First-principles data

* yuanjiangite (SnAu), Ga atom occupying an Au lattice site, 25% Ga: LDA electronic density of states near the Fermi level (within about 0.4 eV) 0.379 states/eV per atom
* (100)-oriented Pb₂Pd surface (I4/mcm), 17.2 Å film: r2SCAN electronic density of states near the Fermi level (within about 0.2 eV) 0.504 states/eV per atom
* (100)-oriented PdRhFe surface (P4/nmm), 6.7 Å film: TM work function Φ 4.38 eV
* Cu₂BeGeTe₄ (I4̄), neutral F interstitial, 40-atom cell: r2SCAN largest displacement magnitude among host-lattice atoms 1.024 Å